Simulation summary

Calculations on gaseous In(OH)(Me-amd)2 (name: bis(N,N'-dimethylacetamidinato)(hydroxo)indium) with ωB97M-V//ωB97X-D3(BJ) yield an In 5p AO contribution to the excess-electron MO (rearranged anion) of 35 %, an In 5s AO contribution to the excess-electron MO (rearranged anion) of 33 %, a N 2p AO contribution to the excess-electron MO (rearranged anion) of 10 %, an O 2p AO contribution to the excess-electron MO (rearranged anion) of 10 %, an added-electron MO fraction not in occupied free-atom subshells, rearranged anion of 5 % and a r_rms of the excess-electron orbital (rearranged anion) of 2.1 angstrom.